Relaxed structures from a DFT study of Bi on Al's site in Al2O3 (R-3c)

They can include metastable forms and reference structures, such as a clean host or a free molecule. Learned potentials proposed many of the starting structures, and made any amorphous part.

A periodic cell (Al75BiO114, charge +2), relaxed in HSE06:
190
Lattice="4.7596 10.9917 -4.3321 7.1393 -9.6178 -4.3321 -11.8989 -1.374 -4.3321" pbc="T T T"
Al 0.003 0.003 -11.095
Al 0.013 -2.759 -10.604
Al -2.377 1.39 -10.604
Al 2.381 1.372 -10.588
O -3.111 -2.87 -9.762
O -0.718 -1.259 -9.762
O -3.31 0.008 -9.762
O 6.221 0 -9.753
O -0.925 4.121 -9.754
O -3.112 5.384 -9.752
O -3.116 -5.385 -9.749
O -0.925 -4.122 -9.747
O 1.652 -2.862 -9.75
O 4.035 -1.262 -9.745
O 1.462 -0.006 -9.749
O -0.727 1.26 -9.747
O 4.03 1.26 -9.742
O -3.107 2.862 -9.75
O 1.65 2.851 -9.743
Al -2.38 -1.374 -9.064
Al -4.775 -5.502 -8.911
Al 0.006 -5.5 -8.912
Al 2.393 -1.384 -8.911
Al 7.136 -1.377 -8.91
Al 4.76 2.744 -8.899
Al -4.757 2.764 -8.911
Al 0 2.756 -8.912
Al -2.406 6.866 -8.903
Al -2.391 -4.171 -8.459
Al -4.797 0.034 -8.459
Al 0.048 0.015 -8.459
Al -4.759 -8.242 -8.419
Al 2.402 -4.132 -8.442
Al 4.758 0 -8.419
Al 9.519 0 -8.425
Al -2.382 4.147 -8.442
Al 2.38 4.089 -8.417
Al -4.762 8.249 -8.42
O -3.839 -9.616 -7.581
O -6.41 -8.356 -7.584
O -1.66 -8.354 -7.575
O -4.032 -6.755 -7.578
O 0.722 -6.762 -7.576
O -6.218 -5.492 -7.586
O -1.458 -5.495 -7.575
O 3.31 -5.5 -7.584
O 0.757 -4.268 -7.595
O -4.031 -4.232 -7.582
O 5.491 -4.232 -7.584
O -1.574 -2.656 -7.633
O -6.455 -2.644 -7.595
O 3.106 -2.638 -7.586
O 7.868 -2.633 -7.587
O -3.893 -1.43 -7.633
O 0.922 -1.375 -7.582
O 5.682 -1.373 -7.584
O 10.441 -1.372 -7.584
O -6.41 -0.112 -7.575
O 3.107 -0.114 -7.578
O 7.87 -0.113 -7.584
O -1.672 -0.035 -7.633
O -4.03 1.486 -7.582
O 0.728 1.485 -7.575
O 5.488 1.483 -7.581
O 10.246 1.485 -7.584
O -6.214 2.748 -7.578
O 3.306 2.74 -7.575
O 8.064 2.747 -7.588
O -1.442 2.79 -7.595
O -4.027 4.009 -7.586
O 0.735 4.006 -7.576
O 5.488 4.005 -7.576
O -6.411 5.608 -7.584
O -1.652 5.616 -7.584
O 3.114 5.591 -7.572
O -3.84 6.871 -7.584
O 0.926 6.857 -7.565
O -6.413 8.131 -7.587
O -1.668 8.136 -7.575
O -4.035 9.732 -7.576
Al -4.886 -2.829 -6.761
Al 0.133 -2.816 -6.761
Al 9.52 -2.752 -6.763
Al 7.135 1.376 -6.763
Al -2.387 1.524 -6.761
Al -7.142 -6.868 -6.749
Al -2.384 -6.876 -6.734
Al 2.374 -6.86 -6.731
Al 4.759 -2.75 -6.749
Al -7.142 1.381 -6.734
Al 2.387 1.373 -6.734
Al -4.757 5.497 -6.749
Al -0.006 5.486 -6.731
Al 4.766 5.482 -6.724
Al -2.395 9.619 -6.724
Al -4.758 -5.522 -6.257
Al -0.005 -5.52 -6.256
Al 4.759 -5.496 -6.255
Al -7.158 -1.358 -6.257
Al 2.402 -1.36 -6.257
Al 7.124 -1.379 -6.272
Al -9.521 2.748 -6.256
Al 4.76 2.75 -6.256
Al -4.783 2.76 -6.257
Al 0.024 2.756 -6.257
Al -2.38 6.87 -6.255
Al 7.139 6.87 -6.256
Al 2.377 -9.608 -6.228
Bi -2.38 -1.374 -6.186
Al 2.373 6.863 -6.228
O 4.034 -9.731 -5.424
O 1.647 -8.13 -5.407
O 6.408 -8.136 -5.421
O -0.927 -6.874 -5.407
O 3.835 -6.869 -5.418
O -3.109 -5.627 -5.406
O 1.645 -5.61 -5.415
O 6.408 -5.611 -5.413
O -5.513 -4.026 -5.418
O -0.727 -3.986 -5.429
O 4.033 -4.013 -5.42
O -3.369 -2.908 -5.383
O 1.484 -2.761 -5.418
O -8.06 -2.741 -5.415
O 6.214 -2.748 -5.418
O -10.244 -1.483 -5.407
O -5.468 -1.5 -5.429
O -0.557 -1.463 -5.383
O 4.033 -1.487 -5.421
O -7.869 0.118 -5.407
O 1.668 0.122 -5.406
O 6.412 0.114 -5.415
O -3.214 0.25 -5.383
O -10.443 1.376 -5.41
O -5.699 1.384 -5.406
O -0.945 1.363 -5.429
O 3.845 1.378 -5.411
O -7.875 2.642 -5.411
O 1.657 2.634 -5.407
O 6.414 2.643 -5.417
O -3.11 2.665 -5.418
O -5.488 4.237 -5.421
O -0.724 4.229 -5.415
O 4.033 4.234 -5.41
O -3.301 5.499 -5.42
O 1.458 5.491 -5.407
O 6.215 5.5 -5.413
O -0.728 6.756 -5.418
O 4.029 6.762 -5.421
O 1.651 8.359 -5.424
O 6.413 8.357 -5.418
O 3.834 9.616 -5.424
Al 4.759 -8.239 -4.578
Al 2.396 -4.143 -4.571
Al -9.523 0.002 -4.567
Al 4.753 -0.004 -4.58
Al -2.37 4.146 -4.57
Al 2.383 4.125 -4.567
Al 4.764 8.243 -4.578
Al -2.344 -4.216 -4.512
Al -4.859 0.016 -4.512
Al 0.063 0.078 -4.512
Al 2.377 -6.874 -4.088
Al 4.739 -2.762 -4.11
Al -7.168 1.391 -4.085
Al 2.409 1.391 -4.085
Al 0.005 5.496 -4.088
Al 4.76 5.494 -4.087
Al -4.802 -2.778 -4.042
Al 0.047 -2.769 -4.042
Al -2.385 1.425 -4.042
O 3.109 -5.387 -3.252
O 3.101 -2.864 -3.252
O -1.649 -2.849 -3.286
O -4.023 -1.269 -3.286
O -1.467 -0.004 -3.286
O 0.927 -4.138 -3.243
O 0.738 -1.253 -3.233
O -6.234 0.003 -3.24
O 3.302 0.008 -3.244
O -4.044 1.266 -3.233
O 0.74 1.276 -3.24
O -1.639 2.872 -3.243
O 3.114 2.867 -3.243
O 0.927 4.124 -3.244
O 3.111 5.385 -3.249
Al -2.38 -1.374 -2.396
Al 2.391 -1.374 -2.399
Al 0.009 2.761 -2.392
Al 0.01 -0.002 -1.896

A periodic cell (Al75BiO114, charge +2), relaxed in HSE06:
190
Lattice="4.7596 10.9917 -4.3321 7.1393 -9.6178 -4.3321 -11.8989 -1.374 -4.3321" pbc="T T T"
Al 0.004 0.002 -11.094
Al 0.013 -2.759 -10.604
Al -2.376 1.39 -10.604
Al 2.382 1.372 -10.587
O -3.111 -2.87 -9.762
O -0.718 -1.26 -9.762
O -3.309 0.007 -9.762
O 6.222 0 -9.752
O -0.924 4.12 -9.753
O -3.111 5.384 -9.751
O -3.115 -5.385 -9.748
O -0.924 -4.122 -9.746
O 1.653 -2.862 -9.749
O 4.036 -1.263 -9.744
O 1.462 -0.006 -9.748
O -0.727 1.26 -9.746
O 4.03 1.259 -9.741
O -3.107 2.862 -9.749
O 1.651 2.851 -9.742
Al -2.379 -1.374 -9.063
Al -4.774 -5.502 -8.91
Al 0.007 -5.5 -8.911
Al 2.393 -1.384 -8.91
Al 7.137 -1.377 -8.909
Al 4.761 2.743 -8.898
Al -4.757 2.764 -8.91
Al 0.001 2.755 -8.911
Al -2.405 6.866 -8.902
Al -2.39 -4.171 -8.458
Al -4.796 0.034 -8.458
Al 0.049 0.015 -8.458
Al -4.758 -8.243 -8.419
Al 2.403 -4.133 -8.441
Al 4.759 0 -8.419
Al 9.52 0 -8.425
Al -2.381 4.147 -8.442
Al 2.38 4.088 -8.416
Al -4.761 8.249 -8.419
O -3.839 -9.616 -7.581
O -6.41 -8.356 -7.583
O -1.66 -8.355 -7.574
O -4.031 -6.756 -7.577
O 0.723 -6.762 -7.575
O -6.217 -5.493 -7.585
O -1.457 -5.495 -7.574
O 3.311 -5.5 -7.584
O 0.758 -4.268 -7.595
O -4.031 -4.233 -7.582
O 5.492 -4.232 -7.584
O -1.574 -2.656 -7.632
O -6.454 -2.644 -7.595
O 3.106 -2.639 -7.585
O 7.868 -2.634 -7.587
O -3.892 -1.431 -7.632
O 0.922 -1.375 -7.582
O 5.683 -1.374 -7.583
O 10.442 -1.372 -7.583
O -6.409 -0.112 -7.574
O 3.107 -0.114 -7.577
O 7.87 -0.113 -7.583
O -1.671 -0.035 -7.632
O -4.029 1.485 -7.582
O 0.729 1.485 -7.574
O 5.488 1.483 -7.581
O 10.247 1.485 -7.583
O -6.214 2.747 -7.577
O 3.306 2.739 -7.574
O 8.065 2.747 -7.587
O -1.442 2.79 -7.595
O -4.027 4.009 -7.585
O 0.736 4.006 -7.575
O 5.489 4.005 -7.575
O -6.411 5.607 -7.583
O -1.651 5.616 -7.584
O 3.115 5.591 -7.571
O -3.839 6.871 -7.584
O 0.926 6.857 -7.564
O -6.412 8.13 -7.587
O -1.667 8.136 -7.575
O -4.034 9.732 -7.575
Al -4.885 -2.83 -6.76
Al 0.134 -2.817 -6.76
Al 9.52 -2.752 -6.762
Al 7.136 1.375 -6.762
Al -2.387 1.524 -6.76
Al -7.141 -6.869 -6.749
Al -2.383 -6.876 -6.733
Al 2.375 -6.86 -6.73
Al 4.76 -2.751 -6.748
Al -7.142 1.38 -6.733
Al 2.388 1.373 -6.733
Al -4.757 5.497 -6.749
Al -0.005 5.486 -6.73
Al 4.767 5.482 -6.723
Al -2.394 9.619 -6.723
Al -4.758 -5.522 -6.256
Al -0.004 -5.521 -6.256
Al 4.76 -5.496 -6.255
Al -7.158 -1.358 -6.256
Al 2.402 -1.36 -6.256
Al 7.124 -1.38 -6.271
Al -9.521 2.747 -6.255
Al 4.761 2.75 -6.255
Al -4.782 2.76 -6.256
Al 0.024 2.756 -6.256
Al -2.379 6.869 -6.255
Al 7.14 6.87 -6.255
Al 2.378 -9.608 -6.227
Bi -2.379 -1.374 -6.185
Al 2.373 6.862 -6.227
O 4.035 -9.732 -5.423
O 1.648 -8.13 -5.406
O 6.409 -8.136 -5.42
O -0.926 -6.874 -5.406
O 3.835 -6.869 -5.417
O -3.108 -5.627 -5.405
O 1.645 -5.61 -5.414
O 6.409 -5.611 -5.412
O -5.512 -4.026 -5.417
O -0.727 -3.986 -5.428
O 4.033 -4.013 -5.419
O -3.368 -2.908 -5.383
O 1.484 -2.761 -5.417
O -8.06 -2.742 -5.414
O 6.215 -2.748 -5.417
O -10.243 -1.484 -5.406
O -5.467 -1.5 -5.428
O -0.556 -1.464 -5.383
O 4.034 -1.488 -5.421
O -7.869 0.117 -5.406
O 1.669 0.121 -5.406
O 6.413 0.114 -5.414
O -3.213 0.249 -5.383
O -10.443 1.376 -5.409
O -5.698 1.384 -5.406
O -0.944 1.363 -5.428
O 3.846 1.377 -5.41
O -7.875 2.641 -5.41
O 1.657 2.634 -5.406
O 6.414 2.643 -5.416
O -3.11 2.665 -5.417
O -5.488 4.237 -5.421
O -0.723 4.229 -5.414
O 4.034 4.234 -5.409
O -3.3 5.499 -5.419
O 1.458 5.491 -5.406
O 6.216 5.499 -5.412
O -0.728 6.755 -5.417
O 4.029 6.762 -5.42
O 1.652 8.359 -5.423
O 6.413 8.357 -5.417
O 3.835 9.616 -5.423
Al 4.759 -8.24 -4.577
Al 2.396 -4.143 -4.57
Al -9.523 0.002 -4.566
Al 4.754 -0.004 -4.579
Al -2.369 4.146 -4.57
Al 2.384 4.124 -4.566
Al 4.764 8.242 -4.577
Al -2.344 -4.216 -4.511
Al -4.858 0.016 -4.511
Al 0.064 0.078 -4.511
Al 2.377 -6.875 -4.087
Al 4.74 -2.762 -4.109
Al -7.168 1.391 -4.084
Al 2.409 1.39 -4.084
Al 0.006 5.495 -4.087
Al 4.761 5.494 -4.086
Al -4.801 -2.778 -4.041
Al 0.047 -2.77 -4.042
Al -2.384 1.425 -4.041
O 3.109 -5.387 -3.252
O 3.102 -2.865 -3.252
O -1.649 -2.849 -3.285
O -4.022 -1.269 -3.285
O -1.467 -0.004 -3.285
O 0.928 -4.138 -3.242
O 0.739 -1.253 -3.232
O -6.234 0.003 -3.239
O 3.303 0.007 -3.243
O -4.043 1.266 -3.232
O 0.74 1.275 -3.239
O -1.639 2.872 -3.242
O 3.115 2.867 -3.242
O 0.927 4.124 -3.243
O 3.112 5.385 -3.248
Al -2.379 -1.374 -2.395
Al 2.392 -1.374 -2.398
Al 0.009 2.76 -2.391
Al 0.011 -0.003 -1.895

A periodic cell (Al75BiO114, charge +1, net moment 1 μB), relaxed in HSE06:
190
Lattice="4.7596 10.9917 -4.3321 7.1393 -9.6178 -4.3321 -11.8989 -1.374 -4.3321" pbc="T T T"
Al -0.005 0.003 -11.061
Al -0.007 -2.744 -10.584
Al -2.38 1.372 -10.581
Al 2.344 1.384 -10.582
O -3.11 -5.381 -9.75
O -0.927 -4.12 -9.751
O -3.11 -2.861 -9.754
O -3.304 -0.004 -9.75
O 6.232 -0.01 -9.805
O -3.136 5.355 -9.761
O 1.642 -2.86 -9.742
O -0.733 -1.262 -9.747
O 4.005 -1.252 -9.708
O 1.446 0.002 -9.738
O -0.733 1.262 -9.737
O 4.018 1.272 -9.738
O -3.109 2.854 -9.745
O 1.645 2.859 -9.737
O -0.927 4.119 -9.742
Al -4.76 -5.495 -8.916
Al -0.002 -5.492 -8.911
Al -2.381 -1.376 -8.916
Al 2.358 -1.373 -8.888
Al 7.14 -1.374 -8.903
Al -4.762 2.744 -8.911
Al -0.006 2.74 -8.897
Al 4.763 2.753 -8.895
Al -2.491 6.823 -8.934
Al -4.759 -8.239 -8.419
Al -2.376 -4.123 -8.429
Al 2.377 -4.114 -8.423
Al -4.761 0.003 -8.429
Al -0.005 -0.003 -8.419
Al 4.743 -0.01 -8.4
Al 9.519 0.019 -8.399
Al -2.382 4.108 -8.426
Al 2.384 4.095 -8.417
Al -4.785 8.253 -8.417
O -3.85 -9.608 -7.57
O -6.409 -8.353 -7.577
O -1.651 -8.355 -7.575
O -4.028 -6.758 -7.581
O 0.729 -6.756 -7.583
O -6.221 -5.506 -7.592
O -1.456 -5.494 -7.583
O 3.31 -5.475 -7.58
O -4.035 -4.24 -7.592
O 0.732 -4.238 -7.588
O 5.497 -4.223 -7.592
O -6.413 -2.63 -7.592
O -1.641 -2.635 -7.592
O 3.104 -2.635 -7.576
O 7.868 -2.632 -7.594
O -3.83 -1.375 -7.592
O 0.92 -1.375 -7.577
O 5.686 -1.377 -7.594
O 10.428 -1.372 -7.592
O -6.417 -0.104 -7.592
O -1.652 -0.11 -7.581
O 3.101 -0.111 -7.566
O 7.864 -0.115 -7.594
O -4.033 1.485 -7.583
O 0.727 1.469 -7.57
O 5.494 1.473 -7.592
O 10.253 1.491 -7.566
O -1.458 2.747 -7.575
O 3.309 2.735 -7.576
O -6.215 2.752 -7.588
O 8.065 2.75 -7.576
O -4.033 4.008 -7.583
O 0.732 3.965 -7.567
O 5.503 3.992 -7.58
O -6.433 5.603 -7.58
O -1.654 5.628 -7.593
O 3.179 5.566 -7.596
O 1.072 6.588 -7.553
O -3.908 6.829 -7.596
O -6.424 8.132 -7.576
O -1.969 8.142 -7.553
O -4.07 9.749 -7.567
Al -4.759 -2.748 -6.793
Al -7.148 -6.876 -6.746
Al -2.374 -6.869 -6.74
Al 2.384 -6.83 -6.739
Al 0.01 -2.753 -6.746
Al 9.52 -2.751 -6.741
Al 4.757 -2.748 -6.741
Al -7.14 1.384 -6.746
Al -2.384 1.378 -6.74
Al 2.38 1.368 -6.729
Al 7.141 1.376 -6.741
Al -0.025 5.393 -6.688
Al -4.796 5.479 -6.739
Al 4.793 5.472 -6.739
Al -2.455 9.69 -6.688
Al -4.761 -5.524 -6.28
Al 0.012 -5.511 -6.272
Al 4.767 -5.492 -6.252
Al -7.162 -1.359 -6.28
Al -2.354 -1.362 -6.28
Al 7.14 -1.374 -6.259
Al 0.009 2.711 -6.25
Al 4.76 2.74 -6.252
Al -4.753 2.765 -6.272
Al 7.121 6.866 -6.272
Al 2.405 -9.557 -6.228
Al 2.381 -1.374 -6.249
Al -9.52 2.749 -6.249
Al 2.42 6.817 -6.228
Al -2.445 6.861 -6.228
O -5.57 -4.038 -5.478
O -3.238 -2.806 -5.478
O -5.471 -1.402 -5.478
O -0.727 6.775 -5.473
O 1.636 8.347 -5.473
O 4.053 -9.713 -5.376
O 1.651 -8.119 -5.411
O 6.418 -8.124 -5.406
O -0.918 -6.878 -5.421
O 3.842 -6.863 -5.41
O -3.101 -5.625 -5.427
O 1.656 -5.606 -5.42
O 6.413 -5.605 -5.415
O -0.69 -4.02 -5.429
O 4.035 -4.008 -5.418
O -8.079 -2.746 -5.427
O 1.462 -2.747 -5.413
O 6.218 -2.746 -5.422
O -10.245 -1.481 -5.405
O -0.724 -1.489 -5.41
O 4.035 -1.487 -5.418
O -7.868 0.116 -5.41
O -3.098 0.125 -5.427
O 1.654 0.107 -5.405
O 6.412 0.11 -5.422
O -10.439 1.378 -5.405
O -5.693 1.412 -5.429
O -0.919 1.368 -5.405
O 3.839 1.37 -5.415
O -7.872 2.639 -5.413
O -3.104 2.643 -5.421
O 1.655 2.625 -5.406
O 6.411 2.63 -5.418
O -5.492 4.236 -5.42
O -0.731 4.216 -5.406
O 4.035 4.225 -5.41
O -3.313 5.488 -5.411
O 1.462 5.468 -5.376
O 6.217 5.49 -5.42
O 4.043 6.751 -5.411
O 6.402 8.356 -5.421
O 3.853 9.624 -5.406
Al 4.772 -8.226 -4.556
Al -2.283 -4.196 -4.602
Al 2.385 -4.123 -4.579
Al -9.522 0.008 -4.565
Al 0.01 -0.002 -4.565
Al 4.762 -0.001 -4.584
Al -4.744 0.119 -4.602
Al -2.386 4.122 -4.563
Al 2.389 4.102 -4.556
Al 4.763 8.238 -4.563
Al 2.389 -6.871 -4.091
Al 4.758 -2.751 -4.097
Al 0.013 -2.744 -4.094
Al -7.15 1.383 -4.094
Al -2.358 1.39 -4.084
Al 2.384 1.37 -4.087
Al 0.017 5.486 -4.067
Al 4.754 5.488 -4.091
Bi -4.759 -2.748 -3.867
O 3.104 -5.385 -3.256
O 0.925 -4.123 -3.251
O -1.667 -2.873 -3.261
O 3.11 -2.862 -3.251
O -6.197 -0.008 -3.261
O -4.03 1.343 -3.264
O 0.73 -1.263 -3.243
O -3.862 -0.993 -3.221
O -1.42 0.024 -3.235
O 3.301 -0.002 -3.248
O 0.744 1.268 -3.238
O -1.644 2.871 -3.244
O 3.11 2.857 -3.245
O 0.926 4.114 -3.234
O 3.11 5.379 -3.244
Al 2.378 -1.38 -2.408
Al -2.278 -1.345 -2.356
Al 0.005 2.75 -2.397
Al 0.028 0.025 -1.918

A periodic cell (Al75BiO114), relaxed in HSE06:
190
Lattice="4.7596 10.9917 -4.3321 7.1393 -9.6178 -4.3321 -11.8989 -1.374 -4.3321" pbc="T T T"
Al -0.004 0.002 -11.076
Al -0.004 -2.743 -10.59
Al -2.382 1.366 -10.59
Al 2.379 1.365 -10.588
O -3.111 -5.387 -9.752
O -0.918 -4.136 -9.771
O -3.099 -2.865 -9.758
O 1.649 -2.855 -9.754
O -0.728 -1.253 -9.758
O 4.037 -1.253 -9.75
O -3.31 -0.006 -9.758
O 1.462 -0.002 -9.752
O 6.229 0.003 -9.763
O -0.719 1.272 -9.771
O -3.112 2.854 -9.754
O -0.932 4.113 -9.751
O 4.035 1.262 -9.748
O 1.652 2.833 -9.74
O -3.133 5.364 -9.746
Al -4.762 -5.505 -8.908
Al 0.002 -5.491 -8.911
Al -2.379 -1.375 -8.887
Al 2.389 -1.373 -8.908
Al 7.139 -1.374 -8.908
Al -0.005 2.745 -8.911
Al 4.759 2.744 -8.9
Al -4.765 2.754 -8.908
Al -2.434 6.852 -8.906
Al -4.76 -8.249 -8.422
Al -2.377 -4.134 -8.44
Al 2.394 -4.119 -8.432
Al -4.77 0.003 -8.44
Al 0.009 0.007 -8.44
Al 4.765 0.001 -8.422
Al 9.52 -0.001 -8.428
Al -2.389 4.132 -8.432
Al 2.373 4.08 -8.421
Al -4.77 8.255 -8.417
O -1.564 -2.674 -7.657
O -3.912 -1.431 -7.657
O -1.661 -0.019 -7.657
O -3.838 -9.622 -7.587
O -6.412 -8.364 -7.59
O -1.661 -8.356 -7.576
O -4.035 -6.773 -7.58
O 0.718 -6.753 -7.573
O -6.224 -5.516 -7.596
O -1.463 -5.499 -7.575
O 3.308 -5.482 -7.57
O -4.047 -4.265 -7.605
O 0.75 -4.256 -7.594
O 5.501 -4.229 -7.584
O -6.439 -2.644 -7.594
O 3.13 -2.634 -7.596
O 7.876 -2.632 -7.587
O 0.958 -1.373 -7.605
O 5.69 -1.372 -7.59
O 10.441 -1.372 -7.593
O -6.409 -0.106 -7.575
O 3.124 -0.109 -7.58
O 7.871 -0.113 -7.593
O -4.049 1.515 -7.605
O 0.734 1.481 -7.575
O 5.492 1.486 -7.587
O 10.247 1.483 -7.593
O 3.307 2.738 -7.576
O 8.062 2.739 -7.587
O -6.227 2.759 -7.58
O -1.449 2.776 -7.594
O -4.044 4.026 -7.596
O 0.73 3.997 -7.573
O 5.485 4.008 -7.575
O -6.416 5.613 -7.59
O -1.666 5.604 -7.57
O 3.106 5.587 -7.578
O -3.848 6.878 -7.584
O -6.418 8.135 -7.587
O -1.667 8.13 -7.575
O -4.03 9.733 -7.575
O 0.911 6.833 -7.526
Al -4.825 -2.812 -6.77
Al 0.089 -2.774 -6.77
Al -2.401 1.463 -6.77
Al -7.143 -6.882 -6.743
Al -2.391 -6.878 -6.733
Al 2.368 -6.847 -6.721
Al 4.772 -2.746 -6.743
Al 9.524 -2.745 -6.744
Al -7.139 1.387 -6.733
Al 2.393 1.367 -6.733
Al 7.14 1.368 -6.744
Al -4.767 5.505 -6.743
Al -0.014 5.473 -6.721
Al 4.759 5.49 -6.732
Al -2.384 9.621 -6.732
Al -4.777 -5.51 -6.254
Al -0.01 -5.502 -6.258
Al 4.767 -5.502 -6.258
Al -7.139 -1.363 -6.258
Al 2.401 -1.383 -6.254
Al 7.147 -1.373 -6.258
Al 0.01 2.741 -6.258
Al -9.525 2.752 -6.256
Al -4.762 2.769 -6.254
Al 4.768 2.751 -6.256
Al -2.378 6.878 -6.258
Al 7.132 6.866 -6.258
Al 2.382 -9.597 -6.244
Al 2.361 6.86 -6.244
Bi -2.379 -1.375 -5.902
O 4.036 -9.733 -5.431
O 1.644 -8.133 -5.397
O 6.409 -8.144 -5.431
O -0.924 -6.877 -5.409
O 3.838 -6.866 -5.407
O -3.12 -5.678 -5.403
O 1.645 -5.623 -5.409
O 6.417 -5.618 -5.418
O -5.614 -4.065 -5.441
O -0.732 -3.996 -5.424
O 4.061 -4.023 -5.414
O -3.514 -3.117 -5.39
O 1.568 -2.831 -5.441
O -8.071 -2.735 -5.409
O 6.224 -2.749 -5.422
O -10.243 -1.479 -5.397
O -5.473 -1.491 -5.424
O -0.303 -1.486 -5.39
O 4.044 -1.491 -5.419
O -7.872 0.116 -5.409
O 1.718 0.136 -5.403
O 6.397 0.114 -5.439
O -3.321 0.479 -5.39
O -10.442 1.37 -5.415
O -5.736 1.418 -5.403
O -0.933 1.363 -5.424
O 3.861 1.387 -5.407
O -7.891 2.649 -5.407
O 1.658 2.637 -5.409
O 6.41 2.639 -5.42
O -3.092 2.772 -5.441
O -5.49 4.246 -5.419
O -0.712 4.235 -5.409
O 4.029 4.236 -5.416
O -3.306 5.527 -5.414
O 1.462 5.488 -5.397
O 6.206 5.495 -5.418
O -0.732 6.756 -5.407
O 4.022 6.765 -5.431
O 1.652 8.36 -5.431
O 6.414 8.352 -5.407
O 3.833 9.615 -5.431
Al 4.761 -8.244 -4.576
Al 2.422 -4.162 -4.574
Al -9.521 0.002 -4.567
Al 4.765 -0.005 -4.578
Al 2.384 4.122 -4.567
Al -2.366 4.177 -4.574
Al 4.76 8.242 -4.576
Al -2.377 -4.229 -4.539
Al -4.852 0.05 -4.539
Al 0.091 0.055 -4.539
Al 2.375 -6.886 -4.085
Al -4.804 -2.819 -4.083
Al 0.084 -2.753 -4.083
Al 4.756 -2.762 -4.1
Al -7.171 1.401 -4.089
Al -2.417 1.448 -4.083
Al 2.42 1.388 -4.089
Al 0.016 5.499 -4.085
Al 4.756 5.498 -4.09
O 3.107 -5.398 -3.252
O -1.653 -2.842 -3.317
O -4.013 -1.27 -3.317
O -1.471 -0.012 -3.317
O 3.107 5.386 -3.255
O 0.932 -4.136 -3.243
O 3.119 -2.872 -3.238
O 0.767 -1.255 -3.193
O -6.232 0.011 -3.246
O 3.313 0.006 -3.241
O -4.056 1.29 -3.193
O 0.747 1.269 -3.246
O -1.644 2.874 -3.243
O 3.115 2.868 -3.244
O 0.926 4.119 -3.243
Al -2.379 -1.375 -2.415
Al 2.407 -1.376 -2.389
Al 0.006 2.749 -2.4
Al 0.018 -0.013 -1.912
